DFT results

Compound, Symmetry, Functional, Formation energy [eV/atom]
Sr6Ac2O9, No. 162, r2SCAN meta-GGA, -3.07
Cr4CoAs4, No. 87, GGA-PBEsol, -0.19
Li2YNiAl2, No. 63, GGA-PBE, -0.35
SrPdTeO6, No. 149, r²SCAN+rVV10, -1.57
SrAsCl, No. 62, GGA-PBE, -1.60
Ca2MnN2, I4/mmm, r²SCAN+rVV10, -0.90
LaRu3Si2, P6/mmm, r2SCAN meta-GGA, -0.69
Cs2CuAlF6, No. 166, r2SCAN meta-GGA, -3.01